Simulation summary

Q: What does r2SCAN on HSE06 geometries give for a silicon-on-gallium substitution paired with a lithium-on-gallium substitution in wurtzite GaN (charge 0, spin 1/2, about Cs symmetry, nucleus: N with 3 Ga at 1.94 Å, with the most spin)?
A: The ¹⁴N quadrupole coupling constant e²qQ/h is 3.69 MHz and the net unpaired spin inside the atomic Voronoi polyhedron is 0.716 electrons.

Q: What does r2SCAN on HSE06 geometries give for an oxygen-on-nitrogen substitution paired with a boron antisite on the nitrogen site in h-BN (P6₃/mmc) (at the measured lattice, charge 0, spin 1/2, about C1 symmetry, nucleus: N with 3 B at 1.44 to 1.45 Å, 3.27 Å from the atom with the most spin, the higher in isotropic coupling's size of 2 such)?
A: The ¹⁴N quadrupole coupling constant e²qQ/h is -0.06 MHz and the net unpaired spin inside the atomic Voronoi polyhedron is 0.022 electrons.